Calculated properties

AlMgYZn2 (space group I-4m2, No. 119)
functional: PET-OMat-S (machine-learned potential)
bulk modulus: 64 GPa

Cu4InSn (space group F-43m, No. 216)
functional: HSEsol
bulk modulus: 110 GPa

Ga4NAs2Sb (space group I-42m)
functional: MACE-MPA-0 (machine-learned potential)
bulk modulus: 60 GPa

Sc2Rh4ZnGa (space group P4/mmm)
functional: MACE-MPA-0 (machine-learned potential)
bulk modulus: 164 GPa

CoGa3Ni2 (space group P4/mmm, No. 123)
functional: AM05
bulk modulus: 185 GPa

Hg2S3SeZn2 (space group P1, No. 1)
functional: DFT-PBEsol
bulk modulus: 43 GPa

SrMg5 (space group F-43m)
functional: PET-OMAD-S (machine-learned potential)
bulk modulus: 29 GPa

Hf3Sn8Ti (space group P422, No. 89)
functional: PET-OMat-S (machine-learned potential)
bulk modulus: 59 GPa

ZrGe2O6 (space group P-31m)
functional: DFT-PBEsol
bulk modulus: 225 GPa

C3Ir2NPt2Sr4 (space group Fmmm, No. 69)
functional: DFT-PBEsol
bulk modulus: 105 GPa

C4MoTi4W (space group Pm, No. 6)
functional: DFT-PBEsol
bulk modulus: 243 GPa

Al4NiSn (space group P4/mmm, No. 123)
functional: DFT-PBEsol
bulk modulus: 86 GPa

Ag2CuSiSSe3 (space group Cm)
functional: PET-OMat-S (machine-learned potential)
bulk modulus: 57 GPa

FNa2SbSr (space group P4/mmm, No. 123)
functional: PET-MAD-S 1.6 (machine-learned potential)
bulk modulus: 40 GPa

AgCsSe (space group P4/nmm, No. 129)
functional: PET-MAD-S 1.6 (machine-learned potential)
bulk modulus: 23 GPa

AuCaInLa (space group F-43m, No. 216)
functional: DFT-HSE06
bulk modulus: 51 GPa

CsKHfF6 (space group P312)
functional: DFT-PBEsol
bulk modulus: 16 GPa

BiIn2LiS2 (space group I-4m2, No. 119)
functional: PET-OMat-S (machine-learned potential)
bulk modulus: 31 GPa

Hg3Se2Te2Zn (space group Amm2, No. 38)
functional: Stillinger-Weber (force field)
bulk modulus: 50 GPa

BiIn4NP2 (space group Pmm2, No. 25)
functional: DFT-HSE06
bulk modulus: 66 GPa

AsBiLa4PSb (space group P2/m, No. 10)
functional: MACE-MPA-0 (machine-learned potential)
bulk modulus: 55 GPa

Co6GaIn2Sc3 (space group C2/m, No. 12)
functional: DFT-PBEsol
bulk modulus: 151 GPa

As2PdTi6 (space group P-62m, No. 189)
functional: DFT-PBEsol
bulk modulus: 150 GPa

In2Se2Te2Zn (space group C2, No. 5)
functional: SevenNet-0 (machine-learned potential)
bulk modulus: 25 GPa

InAlS3 (space group C2/m)
functional: MACE-MPA-0+D3(BJ) (machine-learned potential)
bulk modulus: 37 GPa

IrLaP2Pt (space group I-4m2, No. 119)
functional: DFT-PBEsol
bulk modulus: 125 GPa

Ga5In3Sb8 (space group P3m1, No. 156)
functional: MACE-MPA-0 (machine-learned potential)
bulk modulus: 45 GPa

AlHfIrRu (space group F-43m, No. 216)
functional: PET-OMAD-S (machine-learned potential)
bulk modulus: 218 GPa

Mo3Rh2Pt (space group P-6m2)
functional: DFT-PBEsol
bulk modulus: 293 GPa

AlIn2AuO6 (space group P-1)
functional: MACE-MPA-0 (machine-learned potential)
bulk modulus: 150 GPa

LuS4V (space group C2/c, No. 15)
functional: DFT-PBEsol
bulk modulus: 84 GPa

CaO4S (space group I41/amd, No. 141)
functional: DFT-r2SCAN
bulk modulus: 83 GPa
observed: CaO4S (anhydrite, Cmcm): bulk modulus = 54.9 GPa (298 K, adiabatic, Voigt-Reuss-Hill average)